Calculated properties

At the SevenNet-0+D3(BJ) (machine-learned potential) level, K2SrZn2Se2S2 [Cm, no. 8] shows a ΔH_f of -1.28 eV/atom. According to DFT-LDA, LiZrCuAu3 [R3m, no. 160] (remark: doubtful: it includes the strain energy of another functional's geometry) has a ΔH_f of -0.27 eV/atom. According to SCAN, Sr2SbNO3 [Cmcm, no. 63] (remark: doubtful: it includes the strain energy of another functional's geometry) has a ΔH_f of -2.04 eV/atom. According to PET-OMat-S (machine-learned potential), CaMg4La5 [P4/mmm, no. 123] has a ΔH_f of -0.07 eV/atom. At the PET-OMat-S (machine-learned potential) level, Hf2NbGe2 [P4/mbm, no. 127] shows a ΔH_f of -0.69 eV/atom. At the HSE06 hybrid DFT level, NbIr2Cu [I4/mmm] (remark: doubtful: it includes the strain energy of another functional's geometry) shows a ΔH_f of -0.48 eV/atom. According to MS2, TaVGe [P-62m, no. 189] (remark: doubtful: it includes the strain energy of another functional's geometry) has a ΔH_f of -0.43 eV/atom. At the DFT (PBEsol) level, Li2Ba2SbBi [P-6m2, no. 187] shows a ΔH_f of -0.92 eV/atom. According to PET-MAD-S 1.6 (machine-learned potential), Al3Ga3NP3As2 [Pm, no. 6] has a ΔH_f of -0.51 eV/atom. At the DFT-LDA level, TiNiSnS3 [P2_1/m, no. 11] (remark: doubtful: it includes the strain energy of another functional's geometry) shows a ΔH_f of -0.94 eV/atom. At the HSE06 hybrid DFT level, Hf2WSi2 [P4/mbm, no. 127] shows a ΔH_f of -0.77 eV/atom. According to mBEEF, SrTa4O11 [P6322] (remark: doubtful: it includes the strain energy of another functional's geometry) has a ΔH_f of -3.15 eV/atom. At the N12 level, BeHg3S4 [I-42m, no. 121] (remark: doubtful: it includes the strain energy of another functional's geometry) shows a ΔH_f of -0.27 eV/atom. According to DFT (PBEsol), Al2B5N7 [R3m, no. 160] has a ΔH_f of -1.06 eV/atom. At the DFT (PBEsol) level, Sc6IrTeSe [P-62c, no. 190] shows a ΔH_f of -0.92 eV/atom. At the DFT (PBEsol) level, Nb3Al2C [P4_132, no. 213] shows a ΔH_f of -0.51 eV/atom. According to DFT-LDA, HfNiGe [F-43m] (remark: doubtful: it includes the strain energy of another functional's geometry) has a ΔH_f of -0.83 eV/atom. According to DFT-LDA, CaAlAsO [P63mc] (remark: doubtful: it includes the strain energy of another functional's geometry) has a ΔH_f of -2.01 eV/atom. At the r2SCAN meta-GGA level, Sc8Te [P-62m, no. 189] shows a ΔH_f of -0.33 eV/atom. At the SG4 level, a free-standing 2D crystal of TaMoS2Se2 [Pmc2_1, no. 26] (layer count 1) (remark: doubtful: it includes the strain energy of another functional's geometry) shows a ΔH_f of -0.88 eV/atom. At the DFT (PBEsol) level, ScPd6Ga2 [C2/m, no. 12] shows a ΔH_f of -0.67 eV/atom. At the N12 level, Ta3Mo [C2/m] (remark: doubtful: it includes the strain energy of another functional's geometry) shows a ΔH_f of -0.09 eV/atom. At the PET-OMAD-S (machine-learned potential) level, Zr4CSb2As [P-3m1, no. 164] shows a ΔH_f of -0.92 eV/atom. At the r2SCAN meta-GGA level, Ca2Cu3O5 [Cmmm] shows a ΔH_f of -1.74 eV/atom. At the HSE06 hybrid DFT level, Cd2SnSeS3 [P1, no. 1] shows a ΔH_f of -0.58 eV/atom. At the HSE06 hybrid DFT level, CaBi2O4 [C2/m, no. 12] shows a ΔH_f of -1.67 eV/atom. At the SevenNet-0 (machine-learned potential) level, Ag2BiO4 [I4_1/a, no. 88] shows a ΔH_f of -0.56 eV/atom. At the DFT-LDA level, MoReSn2S8 [P-6m2] (remark: doubtful: it includes the strain energy of another functional's geometry) shows a ΔH_f of -0.42 eV/atom. According to r2SCAN+SOC, Ta3NbAs4Se4 [C2] has a ΔH_f of -0.63 eV/atom. According to PET-MAD-S 1.6 (machine-learned potential), LaRhGe2 [Cmcm, no. 63] has a ΔH_f of -0.93 eV/atom. According to DFT (PBEsol), CsRbZn2P2 [P-3m1, no. 164] has a ΔH_f of -0.42 eV/atom. At the HSE06 hybrid DFT level, Nb3VGa2C2 [P3m1, no. 156] (remark: doubtful: it includes the strain energy of another functional's geometry) shows a ΔH_f of -0.64 eV/atom.